Computed values

Boltzmann equation in the hybrid HSE06+D3 predicts that NiHfBr6 in R3 (temperature: 300) (remark: without scattering by spins) has an average lattice thermal conductivity at 300 K from the Boltzmann transport equation (HSE06) of 1.48 W m-1 K-1, a lowest principal lattice thermal conductivity κ_lat at T = 300 K with the HSE06 hybrid functional of 0.60 W m-1 K-1 and a κ_lat anisotropy (most conductive over least conductive direction) at T = 300 K in HSE06 of 3.16.

Boltzmann equation in the hybrid HSE06 gives MgNi2F6 in P-31m (temperature: 300) (remark: without scattering by spins) an average lattice thermal conductivity at 300 K from the Boltzmann transport equation (HSE06) of 9.40 W m-1 K-1, a min. principal κL (300 K, BTE, HSE06) of 7.92 W m-1 K-1 and an anisotropy factor κ_lat(max)/κ_lat(min) at T = 300 K from the BTE with the HSE06 hybrid functional of 1.28.

Boltzmann equation in the hybrid HSE06 predicts that Ag2MgSiTe4 in I-42m, tetragonal (temperature: 300) has an average lattice thermal conductivity at 300 K from the Boltzmann transport equation (HSE06) of 1.40 W m-1 K-1, a min. principal κL (300 K, BTE, HSE06) of 1.17 W m-1 K-1, an anisotropy factor κ_lat(max)/κ_lat(min) at T = 300 K from the BTE with the HSE06 hybrid functional of 1.30, an average fractional linewidth Γ/ω at T = 300 K from the HSE06 phonon BTE of 3.23 % and an off-diagonal share of the lattice thermal conductivity at 300 K in an HSE06 BTE calculation of 6.37 %.

Boltzmann equation in the hybrid HSE06 gives monoclinic Ga2Se3 (temperature: 300) an average lattice thermal conductivity at 300 K from the Boltzmann transport equation (HSE06) of 5.16 W m-1 K-1, a min. principal κL (300 K, BTE, HSE06) of 4.37 W m-1 K-1, an anisotropy factor κ_lat(max)/κ_lat(min) at T = 300 K from the BTE with the HSE06 hybrid functional of 1.45, an average fractional linewidth Γ/ω at T = 300 K from the HSE06 phonon BTE of 1.00 % and an off-diagonal share of the lattice thermal conductivity at 300 K in an HSE06 BTE calculation of 2.00 %. As measured, Ga2Se3 (α, F-43m) has a thermal conductivity of 0.51 W/(m K) (300 K).